Calculated properties

Compound  Symmetry  Theory  Remark  Result
1T-ZrS2  -  r2SCAN+D4  -  particle elongation (Gibbs–Wulff construction) 1; flatness of the crystal's equilibrium form 5.74; relative area of the most exposed facet family in the Wulff construction 72 %; surface energy weighted by Wulff facet area fractions 0.27 J m⁻²; nanoparticle formation energy (size 5 nm) -1.725 eV per atom; sphericity (Wulff construction) 0.59
Zr6FeAl2  P-62m  r2SCAN meta-GGA  -  particle elongation (Gibbs–Wulff construction) 1.05; flatness of the crystal's equilibrium form 1; relative area of the most exposed facet family in the Wulff construction 43 %; surface energy weighted by Wulff facet area fractions 1.75 J m⁻²; nanoparticle formation energy (size 5 nm) 0.010 eV per atom; sphericity (Wulff construction) 0.96
BiSb3Te3  R-3m  r2SCAN+D4  -  particle elongation (Gibbs–Wulff construction) 1; flatness of the crystal's equilibrium form 3.13; relative area of the most exposed facet family in the Wulff construction 61 %; surface energy weighted by Wulff facet area fractions 0.25 J m⁻²; nanoparticle formation energy (size 5 nm) -0.049 eV per atom
Pr12Ni6Cd  Im-3  r2SCAN+rVV10  -  particle elongation (Gibbs–Wulff construction) 1; flatness of the crystal's equilibrium form 1; surface energy weighted by Wulff facet area fractions 1.13 J m⁻²; nanoparticle formation energy (size 5 nm) 0.025 eV per atom; sphericity (Wulff construction) 0.98; relative area of the {100} form in the equilibrium morphology 12.5 %
Na2Ni(C3H2O3N3)4·6H2O  P-1  r2SCAN+rVV10  -  particle elongation (Gibbs–Wulff construction) 1.41; flatness of the crystal's equilibrium form 1.92; relative area of the most exposed facet family in the Wulff construction 32 %; surface energy weighted by Wulff facet area fractions 0.35 J m⁻²; nanoparticle formation energy (size 5 nm) -0.842 eV per atom; sphericity (Wulff construction) 0.79
SrZrO3  Pnma  r2SCAN+rVV10  -  particle elongation (Gibbs–Wulff construction) 1.01; flatness of the crystal's equilibrium form 1; relative area of the most exposed facet family in the Wulff construction 39 %; surface energy weighted by Wulff facet area fractions 1.50 J m⁻²; nanoparticle formation energy (size 5 nm) -3.490 eV per atom; sphericity (Wulff construction) 0.94
TbRuCu  Imma  r2SCAN+rVV10  -  particle elongation (Gibbs–Wulff construction) 1.07; flatness of the crystal's equilibrium form 1.018; surface energy weighted by Wulff facet area fractions 1.97 J m⁻²; nanoparticle formation energy (size 5 nm) -0.065 eV per atom; sphericity (Wulff construction) 0.97
MnFe6Ge6  P6/mmm  r2SCAN meta-GGA  -  particle elongation (Gibbs–Wulff construction) 1; flatness of the crystal's equilibrium form 1.03; relative area of the most exposed facet family in the Wulff construction 36 %; surface energy weighted by Wulff facet area fractions 1.28 J m⁻²; nanoparticle formation energy (size 5 nm) 0.099 eV per atom; sphericity (Wulff construction) 0.95
BaAg2Sb2  P4/nmm  r2SCAN+rVV10  -  particle elongation (Gibbs–Wulff construction) 1.09; flatness of the crystal's equilibrium form 1; relative area of the most exposed facet family in the Wulff construction 44 %; surface energy weighted by Wulff facet area fractions 0.716 J m⁻²; nanoparticle formation energy (size 5 nm) -0.425 eV per atom; sphericity (Wulff construction) 0.95
Ta3Ir4Al  P4/mmm  r2SCAN meta-GGA  -  particle elongation (Gibbs–Wulff construction) 1; flatness of the crystal's equilibrium form 1.1; relative area of the most exposed facet family in the Wulff construction 40 %; surface energy weighted by Wulff facet area fractions 2.645 J m⁻²; nanoparticle formation energy (size 5 nm) -0.453 eV per atom; sphericity (Wulff construction) 0.95
Mg4Ni5Sb4  R3m  r2SCAN meta-GGA  -  particle elongation (Gibbs–Wulff construction) 1; flatness of the crystal's equilibrium form 1.06; relative area of the most exposed facet family in the Wulff construction 35 %; surface energy weighted by Wulff facet area fractions 1.038 J m⁻²; nanoparticle formation energy (size 5 nm) -0.234 eV per atom; sphericity (Wulff construction) 0.94
Ca2In  P63/mmc  r2SCAN meta-GGA  -  particle elongation (Gibbs–Wulff construction) 1; flatness of the crystal's equilibrium form 1.14; relative area of the most exposed facet family in the Wulff construction 22 %; surface energy weighted by Wulff facet area fractions 0.665 J m⁻²; nanoparticle formation energy (size 5 nm) -0.280 eV per atom; sphericity (Wulff construction) 0.98
HfTi5N5  C2/m  r2SCAN meta-GGA  -  particle elongation (Gibbs–Wulff construction) 1; flatness of the crystal's equilibrium form 1.049; relative area of the most exposed facet family in the Wulff construction 33 %; surface energy weighted by Wulff facet area fractions 1.69 J m⁻²; nanoparticle formation energy (size 5 nm) -1.638 eV per atom; sphericity (Wulff construction) 0.81
Ti8NH2  P-3m1  r2SCAN meta-GGA  -  particle elongation (Gibbs–Wulff construction) 1.04; flatness of the crystal's equilibrium form 1; relative area of the most exposed facet family in the Wulff construction 25 %; surface energy weighted by Wulff facet area fractions 1.87 J m⁻²; nanoparticle formation energy (size 5 nm) -0.306 eV per atom; sphericity (Wulff construction) 0.96
Mn5Co6Ga  Cmmm  r2SCAN meta-GGA  -  particle elongation (Gibbs–Wulff construction) 1.02; flatness of the crystal's equilibrium form 1.02; surface energy weighted by Wulff facet area fractions 2.25 J m⁻²; nanoparticle formation energy (size 5 nm) 0.052 eV per atom; sphericity (Wulff construction) 0.96
Ba2SnS4  P21/c  r2SCAN+rVV10  -  particle elongation (Gibbs–Wulff construction) 1.41; flatness of the crystal's equilibrium form 1.012; relative area of the most exposed facet family in the Wulff construction 44 %; surface energy weighted by Wulff facet area fractions 0.47 J m⁻²; nanoparticle formation energy (size 5 nm) -1.596 eV per atom; sphericity (Wulff construction) 0.90
BaMgO2  P3121  r2SCAN meta-GGA  -  particle elongation (Gibbs–Wulff construction) 1.002; flatness of the crystal's equilibrium form 1; relative area of the most exposed facet family in the Wulff construction 31 %; surface energy weighted by Wulff facet area fractions 1.07 J m⁻²; nanoparticle formation energy (size 5 nm) -2.671 eV per atom; sphericity (Wulff construction) 0.97
BaScO3  Pm-3m  r2SCAN+rVV10  with most of the surface rearranged  particle elongation (Gibbs–Wulff construction) 1; flatness of the crystal's equilibrium form 1; surface energy weighted by Wulff facet area fractions 1.012 J m⁻²; nanoparticle formation energy (size 5 nm) -3.008 eV per atom; sphericity (Wulff construction) 0.97
Td-NbIrTe4  -  r2SCAN+rVV10  -  particle elongation (Gibbs–Wulff construction) 1.33; flatness of the crystal's equilibrium form 2.78; relative area of the most exposed facet family in the Wulff construction 53 %; surface energy weighted by Wulff facet area fractions 0.40 J m⁻²; nanoparticle formation energy (size 5 nm) -0.361 eV per atom; sphericity (Wulff construction) 0.74
Sc4SeS4  C2/m  r2SCAN meta-GGA  -  particle elongation (Gibbs–Wulff construction) 1.03; flatness of the crystal's equilibrium form 1.07; relative area of the most exposed facet family in the Wulff construction 63 %; surface energy weighted by Wulff facet area fractions 0.549 J m⁻²; nanoparticle formation energy (size 5 nm) -2.024 eV per atom; sphericity (Wulff construction) 0.83
cubic antiperovskite Mn3InN  -  r2SCAN+rVV10  -  particle elongation (Gibbs–Wulff construction) 1; flatness of the crystal's equilibrium form 1; relative area of the most exposed facet family in the Wulff construction 59 %; surface energy weighted by Wulff facet area fractions 1.355 J m⁻²; nanoparticle formation energy (size 5 nm) -0.224 eV per atom; sphericity (Wulff construction) 0.93
Cd2Pb2Sb3  C2/m  r2SCAN+rVV10  -  particle elongation (Gibbs–Wulff construction) 1.13; flatness of the crystal's equilibrium form 1.05; relative area of the most exposed facet family in the Wulff construction 37 %; surface energy weighted by Wulff facet area fractions 0.478 J m⁻²; nanoparticle formation energy (size 5 nm) 0.064 eV per atom; sphericity (Wulff construction) 0.92
CdZn7Se8  F-43m  r2SCAN+rVV10  -  particle elongation (Gibbs–Wulff construction) 1; flatness of the crystal's equilibrium form 1; relative area of the most exposed facet family in the Wulff construction 97 %; surface energy weighted by Wulff facet area fractions 0.54 J m⁻²; nanoparticle formation energy (size 5 nm) -0.703 eV per atom; sphericity (Wulff construction) 0.914
Y9In3O2  P-3m1  r2SCAN meta-GGA  -  particle elongation (Gibbs–Wulff construction) 1; flatness of the crystal's equilibrium form 1.04; relative area of the most exposed facet family in the Wulff construction 38 %; surface energy weighted by Wulff facet area fractions 0.999 J m⁻²; nanoparticle formation energy (size 5 nm) -1.013 eV per atom; sphericity (Wulff construction) 0.94
MgAl2GeN4  I-42m  r2SCAN meta-GGA  -  particle elongation (Gibbs–Wulff construction) 1; flatness of the crystal's equilibrium form 1; relative area of the most exposed facet family in the Wulff construction 64 %; surface energy weighted by Wulff facet area fractions 2.247 J m⁻²; nanoparticle formation energy (size 5 nm) -0.940 eV per atom; sphericity (Wulff construction) 0.90
HoCu4Al8  I4/mmm  r2SCAN+rVV10  -  particle elongation (Gibbs–Wulff construction) 1.04; flatness of the crystal's equilibrium form 1; relative area of the most exposed facet family in the Wulff construction 32 %; surface energy weighted by Wulff facet area fractions 1.42 J m⁻²; nanoparticle formation energy (size 5 nm) -0.174 eV per atom; sphericity (Wulff construction) 0.96
Y3TaN4  Cmmm  r2SCAN meta-GGA  -  particle elongation (Gibbs–Wulff construction) 1.1; flatness of the crystal's equilibrium form 1.01; relative area of the most exposed facet family in the Wulff construction 69 %; surface energy weighted by Wulff facet area fractions 1.204 J m⁻²; nanoparticle formation energy (size 5 nm) -1.594 eV per atom; sphericity (Wulff construction) 0.81
Ti4MoCo3  P4/mmm  r2SCAN meta-GGA  -  particle elongation (Gibbs–Wulff construction) 1.004; flatness of the crystal's equilibrium form 1; surface energy weighted by Wulff facet area fractions 2.36 J m⁻²; nanoparticle formation energy (size 5 nm) -0.042 eV per atom; sphericity (Wulff construction) 0.94
Sc8CoCu2  C2/m  r2SCAN meta-GGA  -  particle elongation (Gibbs–Wulff construction) 1.02; flatness of the crystal's equilibrium form 1.04; relative area of the most exposed facet family in the Wulff construction 18 %; surface energy weighted by Wulff facet area fractions 1.42 J m⁻²; nanoparticle formation energy (size 5 nm) 0.059 eV per atom; sphericity (Wulff construction) 0.95
CsSn4S8  R-3m  r2SCAN+rVV10  -  particle elongation (Gibbs–Wulff construction) 1; flatness of the crystal's equilibrium form 1.911; nanoparticle formation energy (size 5 nm) -0.579 eV per atom
Sc5O7  C2/m  r2SCAN meta-GGA  -  particle elongation (Gibbs–Wulff construction) 1.04; flatness of the crystal's equilibrium form 1.091; relative area of the most exposed facet family in the Wulff construction 34 %; surface energy weighted by Wulff facet area fractions 1.34 J m⁻²; nanoparticle formation energy (size 5 nm) -3.572 eV per atom; sphericity (Wulff construction) 0.91
L10 FePd  -  r2SCAN meta-GGA  -  particle elongation (Gibbs–Wulff construction) 1.095; flatness of the crystal's equilibrium form 1; relative area of the most exposed facet family in the Wulff construction 41 %; surface energy weighted by Wulff facet area fractions 1.89 J m⁻²; nanoparticle formation energy (size 5 nm) 0.087 eV per atom; sphericity (Wulff construction) 0.95